phonons alone in PBEsol, at 300 K predicts that MgRhH (magnesium rhodium hydride) [P4/mmm, No. 123] has an electron MFP at 300 K of 24.0 nm.
phonons alone in PBEsol, at 300 K predicts that ThRu3C [Pm-3m] has an electron MFP at 300 K of 17.3 nm.
phonons alone in PBEsol, at 300 K gives CaMgAg4 [Cmmm] an electron MFP at 300 K of 15.6 nm.
phonons alone in PBEsol, at 300 K predicts that ZrTiAs [I4/mmm] has an electron MFP at 300 K of 9.2 nm.